Calculated properties

## MgTi₃C [#221]
LDA results
formation energy from the elements: -0.36 eV atom⁻¹

## Ba₂PSbO₆ [#225]
r²SCAN results
formation energy from the elements: -2.32 eV atom⁻¹

## In₈P₄As₃Sb [#156]
r²SCAN results
formation energy from the elements: -0.33 eV atom⁻¹

## Pb2SeS3 [Fmm2]
LDA results
formation energy from the elements: -0.45 eV atom⁻¹